{"compound": "Al3 In1 P3 Sb1", "space_group": "Pmm2", "method": "rSCAN", "remark": "doubtful: it includes the strain energy of another functional's geometry", "enthalpy of formation [eV per atom]": -0.5}
{"compound": "Ag5 Cu1 Hf6", "space_group": "Cmm2", "method": "PET-OMat-S (machine-learned potential)", "enthalpy of formation [eV per atom]": -0.1}
{"compound": "Ag2 Ba1 S2", "space_group": "I4/mmm", "method": "WC", "enthalpy of formation [eV per atom]": -0.9}
{"compound": "Ag2 La1 Mg1", "space_group": "R-3m", "method": "r²SCAN", "enthalpy of formation [eV per atom]": -0.3}
{"compound": "Ga1 In3 P1 Sb3", "space_group": "Amm2", "method": "GGA-PBEsol", "enthalpy of formation [eV per atom]": 0.0}
{"compound": "Al1 H1 N1 Na1", "space_group": "P63mc", "method": "LDA", "remark": "doubtful: it includes the strain energy of another functional's geometry", "enthalpy of formation [eV per atom]": -0.9}
{"compound": "C1 N3 Ti3 W1", "space_group": "P4/mmm", "method": "optB88-vdW", "remark": "doubtful: it includes the strain energy of another functional's geometry", "enthalpy of formation [eV per atom]": -1.4}
{"compound": "Ca1 O6 Sn2 Sr1", "space_group": "Imm2", "method": "GGA-PBEsol", "enthalpy of formation [eV per atom]": -2.3}
{"compound": "SrMg2H6", "space_group": "P4/mmm", "method": "GGA-PBEsol", "enthalpy of formation [eV per atom]": -0.4}
{"compound": "P4 Ru6 Sc1", "space_group": "P-6m2", "method": "HSE06", "remark": "doubtful: it includes the strain energy of another functional's geometry", "enthalpy of formation [eV per atom]": -0.9}
{"compound": "Ag2 Se1 Te2", "space_group": "C2/m", "method": "SCAN+rVV10", "enthalpy of formation [eV per atom]": 0.0}
{"compound": "Cu2 In1", "space_group": "Fd-3m", "method": "LDA", "enthalpy of formation [eV per atom]": 0.0, "measured": "Cu2 In1 (η, P63/mmc): formation enthalpy -24 kJ/mol"}
{"compound": "β-Al2TiO5", "space_group": "Cmcm", "method": "GGA-PBEsol", "enthalpy of formation [eV per atom]": -3.1, "measured": "formation enthalpy -2625.5 kJ/mol (298 K)"}
{"compound": "Au4 Ca3 Li4 Y1", "space_group": "Cm", "method": "r²SCAN", "enthalpy of formation [eV per atom]": -0.6}
{"compound": "Ba1 Cd2 O5 Sr2", "space_group": "C2/m", "method": "PBEsol+D3", "remark": "doubtful: it includes the strain energy of another functional's geometry", "enthalpy of formation [eV per atom]": -2.1}
{"compound": "ScCu2Al", "space_group": "Fm-3m", "method": "r2SCAN+SOC", "enthalpy of formation [eV per atom]": -0.4}